## SrAl₂As₂O₇ (R32, No. 155)
DFT-r2SCAN results
single-crystal elastic constant C11: 143 GPa
single-crystal elastic constant C12: 67.8 GPa
single-crystal elastic constant C13: 34.9 GPa
single-crystal elastic constant C33: 106 GPa
single-crystal elastic constant C44: 16.0 GPa
single-crystal elastic constant C14: 4.7 GPa